Computed values

r2SCAN+rVV10 gives Sr3Bi2O (space group Cmcm) a density of 6.31 g/cc, a decomposition energy (negative if stable) of 40 meV per atom, a cohesive energy E$_{c}$ of 3.95 eV/atom and a DOS(E$_{F}$) of 0.15 per eV per atom.
r2SCAN predicts that LaCo$_{2}$B$_{2}$ (space group I4/mmm, no. 139) has a compression modulus of 144 GPa.
r2SCAN+rVV10 gives Mg$_{2}$TlSn$_{2}$As$_{5}$ (space group P-4, no. 81) a density of 5.15 g/cc, a decomposition energy (negative if stable) of 40 meV per atom and a cohesive energy E$_{c}$ of 3.11 eV/atom.
r2SCAN+rVV10 gives Bi15TcO8Se16 (space group P4mm) a density of 8.05 g/cc, a decomposition energy (negative if stable) of 81 meV per atom and a cohesive energy E$_{c}$ of 3.45 eV/atom.
r2SCAN+U+rVV10 gives CuNO$_{3}$ (cuprous nitrate) (space group R-3c, no. 167) a shear modulus G of 22 GPa and a Young modulus of 60 GPa.
r2SCAN predicts that YScMg$_{7}$Sn (space group P4/mmm, no. 123) (remark: the magnetic order is undecided) has a max. atomic moment of 0.42 μ_B, a volume magnetization μ$_{0M}$ of 0.00 T, an abs(P(E$_{F}$)) of 0.00 % and an energy of the lowest non-ferromagnetic order relative to the ferromagnetic state of -1 meV per magnetic atom.
r2SCAN gives spinel cadmium selenochromite(100) surface a surface energy per unit area of 0.69 J/m2.
r2SCAN+rVV10 gives LiGeSi$_{3}$As$_{4}$ (space group Pbam, no. 55) a weighted surface energy of the Wulff shape of 0.42 J/m2, a surface area fraction of the dominant form on the equilibrium crystal shape of 51 %, a flatness of the Wulff construction of 1.17, an elongation of the Wulff shape of 2.66, a sphericity of the Wulff shape of 0.78 and an energy of formation of a 5 nm nanocrystal of -0.100 eV/atom.
r2SCAN gives KRuO$_{3}$ (space group Pm-3m, no. 221) an E$_{f}$ of -1.36 eV/atom.
r2SCAN+rVV10 gives CsIn$_{2}$Te$_{4}$ (space group I422, no. 97) a volume of 42.0 Å³ per atom.
PBEsol gives Ta$_{3}$IrGe$_{2}$C (space group Fd-3m, no. 227) a compression modulus of 248 GPa.
the study of adsorption in HSE06+D4 (starting from r2SCAN's structures) predicts that Sc$_{5}$Ti$_{3}$N$_{8}$(01-12) surface (space group R-3m, no. 166) (remark: on one of two sides that nearly tie) has an oxygen adsorption energy E$_{ads}$ at the HSE06-D4 level of 0.12 eV.
r2SCAN gives Ho$_{3}$CuGeS$_{7}$(10-11) surface (space group P6$_{3}$, no. 173) a surface energy per unit area of 0.76 J/m2.
r2SCAN predicts that LuTa2C3 (space group Immm) has a density of 13.34 g/cc, a decomposition energy (negative if stable) of 8 meV per atom, a cohesive energy E$_{c}$ of 7.91 eV/atom and a DOS(E$_{F}$) of 0.25 per eV per atom.
r2SCAN predicts that Ba$_{2}$PtScO$_{3}$(201) surface (space group P4/nmm, no. 129) has a vacuum work function of 1.82 eV.
HSE06 predicts that Ac$_{2}$SiCl$_{2}$ (space group P-3m1, no. 164) has a computed band gap of 1.01 eV.